Simulation summary

| Formula | System | Method | Remark | Result |
|---|---|---|---|---|
| (101) surface of α-cristobalite SiO2 with 4.9 Q³ silanols per nm² | reaction O-SiHCl2* + N2O → O-SiCl2(OH)* + N2 (oxidant's insertion; following O-H* + SiHCl3 → O-SiHCl2* + HCl; the grafted Si is bonded to one O of the surface), 1.63 nm² cell | transition-state theory on RPBE//r²SCAN+rVV10 | not checked against measurements | common logarithm of the reaction rate in s⁻¹ per open site under 1 Torr of reactant gas at 100 °C -24.9; common logarithm of the reaction rate in s⁻¹ per open site under 1 Torr of reactant gas at 200 °C -18.9; common logarithm of the reaction rate in s⁻¹ per open site under 1 Torr of reactant gas at 300 °C -15.0; common logarithm of the reaction rate in s⁻¹ per open site under 1 Torr of reactant gas at 400 °C -12.2 |
| β-Si3N4(10-10) with 4.5 NH2 and 4.5 NH per nm² | etch step (*N)3Si(NH2) + HCl(g) → (*N)3SiCl + NH3(g) (HCl replacing NH2), 1.32 nm² cell | transition-state theory on rev-vdW-DF2//r²SCAN+rVV10 | r2SCAN+rVV10 missed its lab check on barriers; a higher saddle may lie on the way; a lower path may exist; the saddle covers only a later part of the step | log10 of the elementary-step rate per free surface site in s⁻¹ from the gas at p = 1 Torr and T = 600 °C 2.1 |
| dimerized Ge(100)-(2×1) with one terminal Ge-H bond per dimer atom | etch step (*Ge)2(*GeH)Ge(OH) + H2O(g) → (*Ge)2Ge(OH)2 + *GeH2 (H2O breaking the Ge-Ge dimer bond), 1.28 nm² cell | transition-state theory on r²SCAN+rVV10 | this method missed its lab check on barriers | log10 of the elementary-step rate per free surface site in s⁻¹ from the gas at p = 1 Torr and T = 25 °C -10.9; log10 of the elementary-step rate per free surface site in s⁻¹ from the gas at p = 1 Torr and T = 250 °C -5.3; log10 of the elementary-step rate per free surface site in s⁻¹ from the gas at p = 1 Torr and T = 600 °C -2.1; log₁₀ of the surface reaction rate constant k (s⁻¹) from the adsorbed state at 25 °C -8.7; log₁₀ of the surface reaction rate constant k (s⁻¹) from the adsorbed state at 250 °C 0.1; log₁₀ of the surface reaction rate constant k (s⁻¹) from the adsorbed state at 600 °C 4.7 |
| otherwise chlorine-covered, 2×1-reconstructed (001) surface of silicon | reaction GeH3SiH3(g) → GeH3* + SiH3* (dissociative adsorption) at the two atoms of one dimer (bare Si and bare Si), 2.36 nm² cell | transition-state theory on r²SCAN+rVV10 | this method missed its lab check on barriers; a lower path may exist | common logarithm of the reaction rate in s⁻¹ per open site under 1 Torr of reactant gas at 400 °C 0.4; common logarithm of the reaction rate in s⁻¹ per open site under 1 Torr of reactant gas at 600 °C 0.8; common logarithm of the reaction rate in s⁻¹ per open site under 1 Torr of reactant gas at 800 °C 1.1; common logarithm of the reaction rate in s⁻¹ per open site under 1 Torr of reactant gas at 1000 °C 1.3; log10 k for the surface reaction of the adsorbed reactant (k in s⁻¹, 400 °C) 6.1; log10 k for the surface reaction of the adsorbed reactant (k in s⁻¹, 600 °C) 7.6 |